We ran r²SCAN on MgSi4 (I4/m) and found that its V/N is 15.6 Å³/atom.